Q: What does DFT (r2SCAN) give for NbRu3O8 [C2/m, monoclinic] (-1% biaxial strain in the (001) plane)?
A: The a is 9.119 angstrom, the unit-cell parameter b is 6.059 angstrom, the lattice constant c is 4.687 angstrom, the density is 6.723 g/cm^3, the mean distance to the closest neighbouring atom is 1.965 angstrom and the shortest Nb–X distance (X in the first shell) is 1.982 angstrom.

Q: What does DFT (r2SCAN) give for Sc2OS2 [P4/nmm, tetragonal] (+3.6% biaxial strain in the (001) plane)?
A: The volume per atom is 18 A^3/atom.

Q: What does DFT (PBEsol) give for ZnTl3AsSe4 [P1] (-1% biaxial strain in the (001) plane)?
A: The strain energy is 1.003 meV atom⁻¹ and the direction-averaged in-plane stress σ_ip (positive for tension) is -0.539 GPa.

Task: estimate the DFT (r2SCAN) result for Ag2P2Se7 [C2/m, monoclinic].
Answer: volume per atom 26 A^3/atom

Q: What does DFT (PBEsol) give for Sn4SbAs2 [P1]?
A: The formation energy from the elements is 0.0 eV per atom.

Q: What does HSE06+D3(BJ) give for elemental selenium (Se) [Cmme, orthorhombic] (at 6 GPa)?
A: The N(E) within ~0.4 eV of E_F is 0.433 states/eV per atom.

Task: estimate the WC result for Sr6In2O [Fm-3m] (+1% uniaxial strain along [111]).
Answer: N(E) within ~0.2 eV of E_F 1.206 states/eV per atom

Task: estimate the DFT (PBEsol) result for La3PdNi2 [P4/mmm, tetragonal].
Answer: N(E) within ~0.2 eV of E_F 0.905 states/eV per atom, Hill-averaged shear modulus G_H 15.28 GPa, E_VRH 42.88 GPa, elastic stiffness c11 107.8 GPa, elastic stiffness c12 54.41 GPa and elastic stiffness c13 56.44 GPa